| formula | symmetry | case | method | remark | result |
|---|---|---|---|---|---|
| α-quartz silica | - | As_Si-O_i complex, charge +1, atom: O with 1 O at 1.48 Å and 1 As at 1.73 Å, part of the defect | PBEsol ΔSCF on r2SCAN geometries | such values missed their lab check; less sure, as charge may have moved towards the hole | O 1s core-level shift relative to the perfect crystal 2.80 eV |
| a-InGaZnO (In:Ga:Zn = 3:1:1) | - | O atom (neighbours Zn at 1.99 Å (which has 4 O), In at 2.12 Å (6 O), In at 2.16 Å (5 O), In at 2.34 Å (5 O); 2.47 Å from the defect) at interstitial H (charge -1; as H on metal; nearest metals In at 1.9 Å, In at 2.1 Å, In at 2.9 Å, In at 3.2 Å and In at 3.7 Å) | r2SCAN ΔSCF | not checked against measurements; a learned potential made the glass; usually not the lowest form at this charge; includes a lasting rearrangement of the glass; without the cell's charged background, about 0.2 eV higher per unit of positive charge | O 1s core-level shift (CLS) from the mean O binding energy in the pristine film -0.52 eV |
| clean amorphous InGaZnO4 surface | - | O atom (in C2H5O; bonded to C, and to 2 Zn of the surface) of reacted Si(OEt)4 (split into C6H15O3Si (on O and Zn) and C2H5O (on Zn)), adsorbate coverage of 0.86 per nm² | HSE06 ΔSCF on r2SCAN+rVV10 geometries | not checked against measurements; one small patch, and a learned potential made the glass; other products may be lower | O 1s core-level shift relative to O bonded to C and Si in gas-phase TEOS -0.58 eV |
| SiO2 on Si(110) | - | O atom (bonded to 2 Si at 1.62 to 1.66 Å with an angle of 142°; 3.3 Å from the defect's centre; 0.9 Å into the amorphous SiO2 from the interface) at a Si dangling bond (backed by three Si, a centre of the Pb family) (charge 0; spin moment 1 μB; 0.8 Å into the Si from the interface) in a stack | PBEsol ΔSCF on HSE06 geometries | atoms' shifts narrowly missed their lab check; one small model of the interface; the mean of any spin-split line | O 1s CLS vs. the same atom with the defect absent -0.01 eV |
| Si4O5N2-on-silicon system with (001) substrate orientation | - | added O atom (bonded to 1 H at 0.97 Å and 1 Si at 1.63 Å with an angle of 120°; 0.3 Å into the amorphous Si4O5N2 from the interface) at a Si dangling bond (backed by three Si, a model of the Pb1 centre) with added OH (charge 0; 0.1 Å into the amorphous Si4O5N2 from the interface) in a stack | r2SCAN ΔSCF on HSE06 geometries | atoms' shifts narrowly missed their lab check; one small model of the interface | O 1s binding energy shift relative to the average inside the defect-free amorphous Si4O5N2 -1.35 eV |
| monoclinic hafnium oxide | P21/c | Ni_i, charge 0, atom: O with 1 Ni at 1.87 Å and 3 Hf at 2.09 to 2.21 Å, 1.9 Å from the defect | r2SCAN ΔSCF | such values missed their lab check | ΔE_B(O 1s) relative to the same site in the perfect lattice 0.75 eV; O 1s BE shift referenced to the mean over O sites in the pristine host 0.51 eV; O 1s BE shift due to initial-state effects, relative to the same lattice site in the pristine bulk 0.85 eV; ΔE_B(O 1s) due to final-state effects (vs. the same site in the pristine host) -0.10 eV |
| amorphous In-Zn oxide (In:Zn = 1:2) | - | O atom (neighbours Zn at 2.03 Å (which has 5 O), In at 2.09 Å (3 O), In at 2.11 Å (5 O), Zn at 2.14 Å (4 O); 2.93 Å from the defect) at an O vacancy (charge 0; the missing O was bonded to 3 In and 1 Zn; nearest metals In at 1.2 Å, Zn at 2.1 Å, In at 2.3 Å, In at 3.1 Å and In at 3.2 Å) | HSE06 ΔSCF on r2SCAN geometries | not checked against measurements; a learned potential made the glass; the structure isn't a minimum in HSE06 | O 1s core-level shift (CLS) from the mean O binding energy in the pristine film -0.41 eV |
| amorphous SiO2 on rutile SnO2(101) | - | O atom (bonded to 2 Si at 1.63 to 1.65 Å with an angle of 146°; 0.3 Å into the amorphous SiO2 from the interface) in a stack | HSE06 ΔSCF | atoms' shifts narrowly missed their lab check; one small model of the interface; includes this model's interface dipole | core-level O 1s binding-energy shift (relative to the mean line inside the rutile SnO2) 1.35 eV |
| adsorbate-free Cu(111) | - | O atom (in CO; bonded to C) of reacted Fe(CO)5 (split into C4FeO4 (on Cu) and CO (on Cu)), adsorbate coverage of 1.14 per nm² | RPBE ΔSCF on r2SCAN+rVV10 geometries | not checked against measurements; other products may be lower | shift in oxygen 1s binding energy, referred to the vacuum level by adding the adsorbate-free surface's work function, from the average for nonequivalent C-bonded O atoms in Fe(CO)5 vapor -3.88 eV |
| o-phase HfO2(100) on an amorphous SiO2 layer | - | O atom (bonded to 2 Si at 1.61 to 1.62 Å with an angle of 117°; 2.5 Å into the amorphous SiO2 from the interface) in a stack | PBEsol ΔSCF on HSE06 geometries | atoms' shifts narrowly missed their lab check; one small model of the interface; includes this model's interface dipole | O 1s CLS (ref. mean BE inside o-HfO2) 1.50 eV; initial-state part of the O 1s shift (relative to the mean line inside the orthorhombic HfO2) 0.05 eV; final-state (screening) part of the O 1s shift (relative to the mean line inside the orthorhombic HfO2) 1.45 eV |
| hydroxylated (-111) face of monoclinic-phase ZrO2 bearing 4.5 bridging OH groups per square nanometer | - | O atom (bonded to H and C, and to Zr of the surface; donating an H bond to O) of intact adsorbed acetylacetone (enol), adsorbate coverage of 0.75 per nm² | HSE06 ΔSCF on r2SCAN+rVV10 geometries | not checked against measurements; at best metastable, as a reacted form is lower; a bond of the surface opens | core-level O 1s binding-energy shift (relative to O bonded to H and C in gaseous Hacac) -1.00 eV |
| SiO2 on InGaZnO4 (both amorphous, model 2) | - | O atom (bonded to 2 Si at 1.62 to 1.64 Å with an angle of 136°; 2.9 Å from the defect's centre; 6.3 Å into the amorphous SiO2 from the interface) at an O vacancy with added NH (charge 0; 6.3 Å into the amorphous SiO2 from the interface) in a stack | r2SCAN ΔSCF on HSE06 geometries | atoms' shifts narrowly missed their lab check; one small model of the interface; includes this model's interface dipole | O 1s binding energy shift relative to the average inside the defect-free amorphous InGaZnO4 1.81 eV |
| rutile germanium dioxide | P42/mnm | Hf_Ge, charge 0, atom: O with 2 Ge at 1.86 to 1.87 Å and 1 Hf at 2.03 Å, 2.0 Å from the defect | r2SCAN ΔSCF | such values missed their lab check | O 1s core-level shift relative to the perfect crystal -0.29 eV; initial-state contribution to the O 1s core-level shift relative to the perfect crystal -0.36 eV; ΔE_B(O 1s) due to final-state effects (vs. the pristine host) 0.07 eV |
| hydroxylated alpha-phase Al2O3 (0001) with 15.3 × 10¹⁴ bridging OH groups per cm² | - | O atom (in C4H10AlO; bonded to C and Al; accepting an H bond from O) of the adsorbed product of the step O-H* + AlMe2(OiPr) → O-AlMe(OiPr)* + CH4, adsorbate coverage of 0.73 per nm² | HSE06 ΔSCF on r2SCAN+rVV10 geometries | not checked against measurements; the product may have lower forms | shift in oxygen 1s binding energy from that of oxygen bonded to carbon and aluminum in dimethylaluminium isopropoxide vapour -1.95 eV |
| a-InGaZnO (In:Ga:Zn = 4:2:3) | - | O atom (neighbours Ga at 1.90 Å (which has 4 O), Ga at 1.99 Å (4 O), In at 2.19 Å (5 O), In at 2.54 Å (5 O); 2.11 Å from the defect) at an O vacancy (charge +2; the missing O was bonded to 3 In; nearest metals In at 2.3 Å, In at 2.4 Å, In at 2.7 Å, Ga at 3.0 Å and Zn at 3.1 Å) | LAK ΔSCF on r2SCAN geometries | not checked against measurements; a learned potential made the glass; includes a lasting rearrangement of the glass; without the cell's charged background, about 0.2 eV higher per unit of positive charge | O 1s core-level shift (CLS) from the mean O binding energy in the pristine film 0.69 eV |
| Al2O3 on In3GaZn2O8 (both amorphous) | - | O atom (bonded to 1 Al at 1.90 Å and 2 In at 2.00 to 2.10 Å; 2.8 Å from the defect's centre; 0.6 Å into the amorphous In3GaZn2O8 from the interface) at an O vacancy with added F (charge +1; 2.6 Å into the amorphous In3GaZn2O8 from the interface) in a stack | HSE06 ΔSCF | atoms' shifts narrowly missed their lab check; one small model of the interface | O 1s binding energy shift relative to the average inside the defect-free amorphous In3GaZn2O8 0.32 eV |